PbHo2S4 (Pnma)
functional: DFT (r2SCAN)
root-mean-square displacement of Pb along one axis at 0 K: 0.046 Å
root-mean-square displacement of Ho along one axis at 0 K: 0.035 Å
root-mean-square displacement of S along one axis at 0 K: 0.053 Å